DFT results

HfSn3O8 (I-42m), at 5 GPa by DFT-r2SCAN => cell parameter a 5.011 angstrom, lattice parameter c 10.56 angstrom, calculated density 8.297 g/cm³, mean nearest-neighbour (NN) spacing 2.009 angstrom, minimum first-shell distance around Sn 1.971 angstrom, first-shell Sn bond distance (max.) 2.030 angstrom
tetragonal Sr₃ZrHf₂O₉ (P4/mmm, no. 123), -0.75% biaxial strain in the (110) plane by DFT-r2SCAN => cell parameter a 4.116 angstrom, lattice parameter c 12.27 angstrom, calculated density 6.831 g/cm³, mean nearest-neighbour (NN) spacing 2.217 angstrom, minimum first-shell distance around Sr 2.892 angstrom, first-shell Sr bond distance (max.) 2.929 angstrom
MgZnO2 (Ima2), +1.5% uniaxial strain along [010] by DFT-PBEsol => cell parameter a 6.463 angstrom, cell parameter along the b axis 6.523 angstrom, lattice parameter c 9.035 angstrom, calculated density 4.244 g/cm³, mean nearest-neighbour (NN) spacing 1.971 angstrom, minimum first-shell distance around O 1.964 angstrom
cubic iron monoaluminide (Pm3̄m, no. 221) by DFT-PBEsol => cell parameter a 2.846 angstrom, calculated density 5.969 g/cm³, mean nearest-neighbour (NN) spacing 2.464 angstrom, minimum first-shell distance around Fe 2.464 angstrom, first-shell Fe bond distance (max.) 2.464 angstrom [expt.: a = 2.91 Å (B2), density 5.56 g/cm³]
ScAlTa2O8 (Imm2) by DFT-PBE => cell parameter a 6.655 angstrom, cell parameter along the b axis 6.683 angstrom, lattice parameter c 6.144 angstrom, calculated density 6.829 g/cm³, mean nearest-neighbour (NN) spacing 1.967 angstrom
monoclinic ordered Co₃As₀.₅P₀.₅ (C2, no. 5) by DFT-PBEsol => cell parameter a 12.45 angstrom, cell parameter along the b axis 4.380 angstrom, lattice parameter c 8.774 angstrom, calculated density 8.777 g/cm³, mean nearest-neighbour (NN) spacing 2.230 angstrom, conventional unit cell angle β 133.4 deg
trigonal PdNi₂ (P3̄m1, no. 164) by DFT-PBEsol => cell parameter a 2.598 angstrom, lattice parameter c 6.158 angstrom, calculated density 10.33 g/cm³, mean nearest-neighbour (NN) spacing 2.475 angstrom
trigonal Ti₃W₃Al₂C₄ (P3̄m1, no. 164) by DFT-PBE => cell parameter a 3.027 angstrom, lattice parameter c 18.74 angstrom, calculated density 8.903 g/cm³, mean nearest-neighbour (NN) spacing 2.231 angstrom, minimum first-shell distance around Al 2.796 angstrom, first-shell Al bond distance (max.) 3.027 angstrom
Th3Al2 (P4/mbm), +1.5% biaxial strain in the (001) plane by DFT-r2SCAN => cell parameter a 8.724 angstrom, lattice parameter c 3.668 angstrom, calculated density 8.922 g/cm³, mean nearest-neighbour (NN) spacing 3.062 angstrom, minimum first-shell distance around Th 3.134 angstrom, first-shell Th bond distance (max.) 3.685 angstrom [expt.: unstrained Th3Al2 (P4/mbm): density 8.945 g/cm³ (X-ray density); unstrained Th3Al2 (U3Si2 type, P4/mbm): a = 8.125, c = 4.217 Å]
FeB-type YPt by DFT-r2SCAN => cell parameter a 7.067 angstrom, cell parameter along the b axis 4.493 angstrom, lattice parameter c 5.564 angstrom, calculated density 10.68 g/cm³, mean nearest-neighbour (NN) spacing 2.882 angstrom, minimum first-shell distance around Pt 2.882 angstrom
orthorhombic ZrTaSiGe (Pmm2, no. 25), at 16 GPa by DFT-PBE => cell parameter a 3.677 angstrom, cell parameter along the b axis 7.519 angstrom, lattice parameter c 4.602 angstrom, calculated density 9.732 g/cm³, mean nearest-neighbour (NN) spacing 2.610 angstrom
monoclinic ordered Sc₀.₅In₀.₅N (C2/m, no. 12), +1% biaxial strain in the (001) plane by DFT-PBEsol => cell parameter a 10.81 angstrom, cell parameter along the b axis 3.268 angstrom, lattice parameter c 5.537 angstrom, calculated density 6.466 g/cm³, mean nearest-neighbour (NN) spacing 2.260 angstrom, minimum first-shell distance around Sc 2.248 angstrom